Simulation summary

1. alpha-quartz GeO2, hydrogen interstitial next to a germanium monovacancy, charge -3, atom: O with 1 Ge at 1.69 Å, 1.5 Å from the defect: PBEsol ΔSCF on r²SCAN geometries (remark: such values missed their lab check; an unsure alignment) O 1s BE shift vs. pristine crystal -3.75 eV